We ran r2SCAN+rVV10 on the etch step (*Ge)2(*GeH)Ge• + CHF3(g) → (*Ge)2(*GeH)GeF + CHF2(g) (the dangling bond taking F from CHF3) on germanium (100) surface in the 2×1 reconstruction with one hydrogen atom at each end of every dimer (simulation box with 1.28 nm² in-plane area) and found that its Ge-F distance at the transition state (a bond that the reaction forms) is 2.03 Å, its scissile F–C bond length in the transition structure is 1.81 Å and its ν<sub>imag</sub>(TS) (lower bound) is 583 cm-1.